Calculated properties

Within DD-RSH-CAM, Sn on As's site in monoclinic As2Se3 (P21/c) (on the 4e site with 3 Se neighbours at a mean 2.42 Å) (remark: a charge may not be stable; this method missed its lab check) is found to have a (+1/0) defect level above the top of the valence band of 0.81 eV, a (+1/0) defect level below the bottom of the conduction band of 1.37 eV, a (0/-1) defect level above the top of the valence band of 0.92 eV and a (0/-1) defect level below the bottom of the conduction band of 1.27 eV.
Within hybrid DFT (HSE06), a F_i-C_O pair in alpha-quartz silica (lowest formation energy configuration for each q) (remark: not checked against measurements) is found to have a (+1/0) defect level above the top of the valence band of 2.34 eV, a rate of change with pressure of ET − EV for the (+1/0) level of 33 meV/GPa and a pressure derivative of the (+1/0) level depth below the conduction-band minimum of 72 meV/GPa.
C on O's site next to C on O's site in monoclinic HfO2 (P21/c) (in its lowest form at each charge) was studied in DD-r2SCAN (remark: not checked against measurements), where its (+2/+1) defect level above the top of the valence band equals 3.97 eV, its rate of change with pressure of ET − EV for the (+2/+1) level equals -4 meV/GPa and its pressure derivative of the (+2/+1) level depth below the conduction-band minimum equals 12 meV/GPa.
A Mn_Ti center in anatase titanium dioxide (I41/amd) was studied in r2SCAN with HSE06 band edges (remark: less sure for a partly filled d or f shell; the host's gap is unsure; this method missed its lab check), where its (0/-1) defect level above the top of the valence band equals 2.74 eV and its (0/-1) defect level below the bottom of the conduction band equals 0.89 eV.
Within hybrid DFT (HSE06), an Al_i center in carbon (C) (Fd-3m) (remark: a lower state may be missing; the host's gap may be too narrow; this method missed its lab check) is found to have a (+3/+2) defect level above the top of the valence band of 0.63 eV, a (+3/+2) defect level below the bottom of the conduction band of 4.66 eV, a (+2/+1) defect level above the top of the valence band of 1.58 eV, a (+2/+1) defect level below the bottom of the conduction band of 3.71 eV, a (+1/0) defect level above the top of the valence band of 1.97 eV and a (+1/0) defect level below the bottom of the conduction band of 3.33 eV.
Within r2SCAN+rVV10, single Hf adatom on a freestanding 1T-SnS2 monolayer (remark: depends on the cell's size; the carrier is lower when delocalised; the same atoms are lower as another defect; such values missed their lab check) is found to have a (0/-1) defect level above the top of the valence band of 2.24 eV, a (0/-1) defect level below the bottom of the conduction band of -0.28 eV and a charge-state transition energy E(0/-1) on the absolute vacuum scale of -4.88 eV.
Within r2SCAN with HSE06 band edges, an Ag_Ta center in B-tantala (remark: less sure for a partly filled d or f shell; the host's gap is unsure) is found to have a (-2/-3) defect level above the top of the valence band of 2.17 eV, a (-2/-3) defect level below the bottom of the conduction band of 2.57 eV, a (-3/-4) defect level above the top of the valence band of 3.00 eV and a (-3/-4) defect level below the bottom of the conduction band of 1.74 eV.
Within G0W0 from r2SCAN + r2SCAN+rVV10 relaxation energies, a Ti_Al center in aluminum antimonide (AlSb) (F-43m) (remark: spin-orbit coupling matters here, and is left out; less sure for a partly filled d or f shell; not converged with the cell's size; not checked against measurements) is found to have a (+1/0) defect level above the top of the valence band of 0.71 eV.
a vacancy of S beside a vacancy of S across the layer in free-standing monolayer GeS (puckered) was studied in rev-vdW-DF2 (remark: an unsure charge correction; its spin or shape changed in this method; such values missed their lab check), where its (+2/+1) defect level above the top of the valence band equals -0.51 eV, its (+2/+1) defect level below the bottom of the conduction band equals 2.17 eV and its charge-state transition energy E(+2/+1) on the absolute vacuum scale equals -5.67 eV.
Within hybrid DFT (HSE06), O_i in a-In2O3 (at a site where it relaxes in charge state 0 to a peroxide ion, with O–In bonds of 2.23, 2.31 and 2.49 Å on one O and 2.16 and 2.43 Å on the other) (remark: a learned potential made the glass; not checked against measurements, and a related check on crystals missed; one site in one model) is found to have a (0/-2) defect level above the top of the valence band of 1.50 eV.
an adatom of H on free-standing monolayer WSe2 (2H) under 2% biaxial tension was studied in dielectric-dependent range-separated hybrid r2SCAN (remark: the same atoms are lower as another defect; such values missed their lab check), where its (+1/0) defect level above the top of the valence band equals 1.24 eV, its (+1/0) defect level below the bottom of the conduction band equals 1.05 eV, its charge-state transition energy E(+1/0) on the absolute vacuum scale equals -4.61 eV, its (0/-1) defect level above the top of the valence band equals 2.02 eV, its (0/-1) defect level below the bottom of the conduction band equals 0.26 eV and its charge-state transition energy E(0/-1) on the absolute vacuum scale equals -3.82 eV.
Within hybrid DFT (HSE06), a Si_i center in cubic boron phosphide (remark: a lower state may be missing; a charge may not be stable; this method missed its lab check) is found to have a (+2/+1) defect level above the top of the valence band of 0.76 eV, a (+2/+1) defect level below the bottom of the conduction band of 1.20 eV, a (+1/0) defect level above the top of the valence band of 0.77 eV and a (+1/0) defect level below the bottom of the conduction band of 1.19 eV.
Within G0W0 from r2SCAN + r2SCAN relaxation energies, interstitial W in 3C-SiC (F-43m) (remark: a lower state may be missing; spin-orbit coupling matters here, and is left out; less sure for a partly filled d or f shell; not converged with the cell's size; not checked against measurements) is found to have a (+1/0) defect level above the top of the valence band of 2.08 eV.
borosilicate glass with four B for every 15 Si, containing one interstitial Ru atom (cell average, taking the minimum-energy configuration from each cell) was studied in PBEsol on r2SCAN geometries (remark: not checked against measurements; the glass is a bond-switching model), where its (+1/0) defect level above the top of the valence band equals 2.43 eV and its (0/-1) defect level above the top of the valence band equals 3.54 eV.
a single Al impurity atom in glassy SiOₓ with x = 1.5 (cell average, taking the minimum-energy configuration from each cell) was studied in r2SCAN+rVV10 on r2SCAN geometries (remark: not checked against measurements; the glass is a bond-switching model), where its (+1/0) defect level above the top of the valence band equals 1.30 eV.
Within DFT (r2SCAN), O_i in a-In-Ga-O (In:Ga = 2:1) (site forming a peroxide in charge state 0, one O bonded to Ga (1.98 Å) and In (2.26 Å), the other to two In (2.22 and 2.24 Å)) (remark: a learned potential made the glass; not checked against measurements, and a related check on crystals missed; one site in one model) is found to have a (0/-2) defect level above the top of the valence band of 0.79 eV.
Within hybrid DFT (HSE06), a vacancy of O in α-Al2O3 (R-3c) (in its lowest form at each charge) (remark: not checked against measurements) is found to have a (+1/0) defect level above the top of the valence band of 4.05 eV, a rate of change with pressure of ET − EV for the (+1/0) level of -12 meV/GPa and a pressure derivative of the (+1/0) level depth below the conduction-band minimum of 63 meV/GPa.
Within hybrid DFT (HSE06), substitutional N at the O site in a-InGaZnO with In:Ga:Zn = 5:1:6 (average over sites) (remark: a learned potential made the glass; not checked against measurements, and a related check on crystals missed) is found to have a (+1/-1) defect level above the top of the valence band of 1.66 eV.
Within HISS, a V_O center in monoclinic zirconium dioxide (oxygen site having 4 zirconium neighbours, mean distance 2.21 Å, excess of spin-up over spin-down worth 0 μB at charge 0 and 1 μB at charge -1) (remark: this method missed its lab check) is found to have a (0/-1) defect level above the top of the valence band of 5.74 eV and a (0/-1) defect level below the bottom of the conduction band of 0.40 eV.
A V_Si center in disilicon dinitride oxide (Si2N2O) (Cmc21) (N↑ − N↓ equivalent to 0 μB at q = -2 and 1 μB at q = -3, higher-lying local minimum at q = -2) was studied in hybrid DFT (HSE06), where its (-2/-3) defect level above the top of the valence band equals 3.66 eV and its (-2/-3) defect level below the bottom of the conduction band equals 2.94 eV.
Within DD-RSH-CAM, a Ta_i center in PZT 50/50 (Pb2ZrTiO6) (R3m) (remark: a lower state may be missing; the guest may have taken a host atom's site; spin-orbit coupling matters here, and is left out; less sure for a partly filled d or f shell; this method missed its lab check) is found to have a (+4/+3) defect level above the top of the valence band of 3.53 eV and a (+4/+3) defect level below the bottom of the conduction band of 0.85 eV.
Within DD-RSH-CAM, a Fe_Sc center in ScAl7N8 (scandium aluminum nitride) (Cm) (ordered phase of the alloy) (remark: less sure for a partly filled d or f shell; this method missed its lab check) is found to have a (+1/0) defect level above the top of the valence band of 0.79 eV, a (+1/0) defect level below the bottom of the conduction band of 5.22 eV, a (0/-1) defect level above the top of the valence band of 4.39 eV and a (0/-1) defect level below the bottom of the conduction band of 1.62 eV.
A La_In center in InAl7N8 (indium aluminum nitride) (Cm) (ordered phase of the alloy) was studied in r2SCAN with HSE06 band edges + a polaron self-interaction correction (remark: less sure for a partly filled d or f shell; the host's gap may be too narrow), where its (+1/0) defect level above the top of the valence band equals 1.05 eV and its (+1/0) defect level below the bottom of the conduction band equals 3.48 eV.
Within HSE06 on r2SCAN geometries, an extra Ru atom in amorphous Ga2O3 (mean over cells' lowest sites) (remark: not checked against measurements; a learned potential made the glass) is found to have a (+4/+3) defect level above the top of the valence band of 1.20 eV.
Within r2SCAN+rVV10 with HSE06 band edges, a Cr_i center in alpha-tin monoxide (P4/nmm) (remark: an unsure finite-size correction; a lower state may be missing; less sure for a partly filled d or f shell; this method missed its lab check) is found to have a (+1/0) defect level above the top of the valence band of 0.27 eV and a (+1/0) defect level below the bottom of the conduction band of 0.00 eV.
Vanadium on the Ga site in indium gallium zinc oxide (ZnInGaO4) (R3m) was studied in r2SCAN with HSE06 band edges (remark: less sure for a partly filled d or f shell; the host's gap may be too narrow; this method missed its lab check), where its (+2/+1) defect level above the top of the valence band equals 1.70 eV, its (+2/+1) defect level below the bottom of the conduction band equals 1.33 eV, its (+1/0) defect level above the top of the valence band equals 2.66 eV and its (+1/0) defect level below the bottom of the conduction band equals 0.37 eV.
Within dielectric-dependent range-separated hybrid r2SCAN, Zr on Mo's site in free-standing monolayer 2H-MoSe2 (remark: such values missed their lab check) is found to have a (+1/0) defect level above the top of the valence band of 0.24 eV, a (+1/0) defect level below the bottom of the conduction band of 2.20 eV, a charge-state transition energy E(+1/0) on the absolute vacuum scale of -5.75 eV, a (0/-1) defect level above the top of the valence band of 1.00 eV, a (0/-1) defect level below the bottom of the conduction band of 1.44 eV and a charge-state transition energy E(0/-1) on the absolute vacuum scale of -4.99 eV.
Within DFT (r2SCAN), a V_Si center in zirconium silicate (ZrSiO4) (I41/amd) (lowest formation energy configuration for each q) (remark: a doubtful state; not checked against measurements) is found to have a (-1/-4) defect level above the top of the valence band of 2.05 eV, a rate of change with pressure of ET − EV for the (-1/-4) level of 22 meV/GPa and a pressure derivative of the (-1/-4) level depth below the conduction-band minimum of 6 meV/GPa.
B on N's site in β-Si3N4 (P63/m) (on the 2c site with 3 Si neighbours at a mean 1.73 Å) was studied in hybrid DFT (HSE06) (remark: a charge may not be stable; the host's gap may be too narrow), where its (+2/+1) defect level above the top of the valence band equals 0.22 eV and its (+2/+1) defect level below the bottom of the conduction band equals 5.55 eV.
Within r2SCAN with HSE06 band edges, Ru on Ti's site in tetragonal BaTiO3 (P4mm) (remark: the perfect host is probably unstable at 0 K; less sure for a partly filled d or f shell; a charge may not be stable; the host's gap is unsure) is found to have a (+4/+3) defect level above the top of the valence band of 0.63 eV, a (+4/+3) defect level below the bottom of the conduction band of 2.68 eV, a (+3/+2) defect level above the top of the valence band of 0.70 eV, a (+3/+2) defect level below the bottom of the conduction band of 2.60 eV, a (+2/+1) defect level above the top of the valence band of 0.91 eV and a (+2/+1) defect level below the bottom of the conduction band of 2.40 eV.
Within r2SCAN+rVV10 with HSE06 band edges, a Re_B center in hexagonal boron nitride (remark: spin-orbit coupling matters here, and is left out; less sure for a partly filled d or f shell; an unsure finite-size correction; the host's gap may be too narrow) is found to have a (+2/+1) defect level above the top of the valence band of 1.18 eV and a (+2/+1) defect level below the bottom of the conduction band of 4.34 eV.
substitutional Se on the Pt site in freestanding 1T-PtSe2 monolayer was studied in r2SCAN+rVV10 (remark: such values missed their lab check), where its (+1/0) defect level above the top of the valence band equals 0.05 eV, its (+1/0) defect level below the bottom of the conduction band equals 1.53 eV and its charge-state transition energy E(+1/0) on the absolute vacuum scale equals -5.90 eV.